Simulation summary

ordered Mg0.25Cd0.25Zn0.5Te (No. 82)
functional: r2SCAN
density: 5.14 g/cm³
energy above competing phases: 10 meV/atom
cohesive energy: 2.53 eV/atom

C11b WSi2(110) slab
functional: RPBE
adsorption energy of N by RPBE: -0.59 eV
adsorption energy of O by RPBE: -0.65 eV
adsorption energy of N less that of O by RPBE: 0.064 eV

ZnCu3Li2(11-23) slab (No. 166)
functional: r2SCAN
work function: 3.86 eV

La3SrTe4 (No. 65)
functional: r2SCAN+rVV10
shear modulus: 27 GPa
Young's modulus: 70 GPa

GaScO3 (No. 185)
functional: HSE06
formation energy: -2.84 eV per atom

ZrBaN2 (No. 129)
functional: r2SCANh
volume: 18.2 Å³ per atom

SnCdAg2Se2S2 (No. 7)
functional: r2SCAN+rVV10
shear modulus: 12 GPa
Young's modulus: 33 GPa

PaNBr (No. 166)
functional: HSE06
calculated band gap: 0.76 eV

ordered Mg0.6Hg0.4Se(152) slab (No. 44)
functional: r2SCAN+rVV10
surface energy: 0.49 J/m²

GaSmSb2 (No. 20)
functional: r2SCAN
formation energy: -0.75 eV per atom

B2 MgY (No. 221)
functional: r2SCAN
magnetic moment: 0.00 μB per atom

La5Ge2Bi2 (Cmce)
functional: r2SCAN+rVV10
remark: the magnetic order is undecided
magnetic moment: 0.08 μB per atom